According to MACE-MPA-0 (machine-learned potential), V(As)× in Li₆SbAs (R3̄m) (relative to the pure elements, supercell of 32 atoms) has a ΔEf of 3.54 eV. According to HSE03, the (001) surface of InNbO4 (P2/c) (7.7 Å film) has an electron affinity of 3.65 eV. At the PBE level, V(S)× (site 3 of 3) in a sheet of W₄SeS₇ (supercell of 36 atoms) (remark: doubtful) shows an ionization potential (IP) of 5.58 eV. At the optB88-vdW level, vanadium at the molybdenum position in ReO3-type MoO₃ (Pm3̄m) (substitution level 1/8) shows a total spin magnetic moment of the cell of 0.003 μB and a largest on-site spin moment of 0.000 μB. According to PBEsol, the (11-20) surface of CdZnSSe (P3m1) (8.1 Å film) has an ionization potential (IP) of 5.99 eV. According to PET-OMAD-S (machine-learned potential), V(W)× in hP12-WB₂ (48-atom host supercell, B-rich regime) has a ΔEf of 1.10 eV. According to MACE-MPA-0 (machine-learned potential), the (110) surface of Mg4ZnO5 (C2/m) (5.6 Å film) has a surface formation energy of 2.11 J m⁻². At the PBEsol+D3(BJ) level, BaCa (Pm3̄m) shows a density of states within about 0.2 eV of the Fermi energy of 1.663 states/eV per atom and an average electron speed at the Fermi level of 2.527 10⁵ m/s. At the PET-OMat-S (machine-learned potential) level, a (110)-oriented surface of AuGaAl (F4̄3m) (8.6 Å thick) shows a surface formation energy of 0.85 J m⁻². At the PBE level, a (112̄0)-oriented surface of CoAg (P6̄m2) (8.1 Å thick) shows a density of states within about 0.2 eV of the Fermi energy of 1.073 states/eV per atom, a spin polarization around the Fermi energy of -67.68 % and a largest on-site spin moment of 1.810 μB. According to PBE, HfTi₂N₃ (C2/c) has a density of states within about 0.4 eV of the Fermi energy of 0.402 states/eV per atom. At the MACE-MPA-0 (machine-learned potential) level, a (112̄0)-oriented surface of InGaO₃ (R3c) (5.3 Å thick) shows a surface formation energy of 1.08 J m⁻². At the PET-OMat-S (machine-learned potential) level, hexagonal Rb₃As shows a cell volume per atom of 45.1 Å³/atom. According to PET-OMat-S (machine-learned potential), V(Se)× in 1T-PtSe₂ (P3̄m1) (27-atom host supercell, Pt-rich regime) (remark: doubtful: it includes the strain energy of another functional's geometry) has a ΔEf of 1.15 eV. At the PBEsol level, Mg₆As₂BiSb (Fmm2) (remark: doubtful: the reference from which the result counts may be unsound) shows an energy of mixing ΔE_mix (reference states: Mg₃AsSb and Mg₃AsBi, both in space group Pm) of 4.065 meV atom⁻¹. According to SevenNet-l3i5 (machine-learned potential), InGa3P2As2 (Cm) has a cell volume per atom of 23.6 Å³/atom. According to PBE, Cu₂In₂STeSe₂ (C2) has an average distance d_avg from Se to the 4 nearest atoms of 2.566 Å and an average distance d_avg from Te to the 4 nearest atoms of 2.705 Å. According to LAK, V(Te)× (site 8 of 9) in a sheet of Bi₂Sb₄Te₉ (supercell of 30 atoms) has a theoretical largest energy gap near the Fermi level of 0.770 eV and a theoretical E_gap (HOMO-LUMO) of 0.770 eV. Experimentally, MgO (Fm-3m) has a bulk modulus of 160 GPa (cubic). At the rVV10 level, MgO (Fm3̄m) shows a bulk modulus B of 153 GPa. At the LAK level, V(Mg)× (4-fold site) in Mg₂AsI (R3m) (supercell of 28 atoms) (remark: doubtful: the moment doesn't fit the electron count, so bands are partly filled on this k-mesh) shows a theoretical largest energy gap near the Fermi level of 1.060 eV and a theoretical E_gap (HOMO-LUMO) of 0.000 eV. At the PBEsol level, In₅P₃Sb₂ (I4̄m2) shows a formation enthalpy of -0.11 eV/atom. According to PBEsol, PtNiGe2 (P21/m) has a minimum nearest-neighbour distance of 2.327 Å. At the PBE level, V(As)× in In₃P₂As (I4̄m2) (relative to the pure elements, supercell of 30 atoms) shows a ΔEf of 2.34 eV. According to LDA, Sc₂BiSbSe₄Te₂ (Cm) (remark: doubtful) has an electron effective mass m* of 0.86 m_e.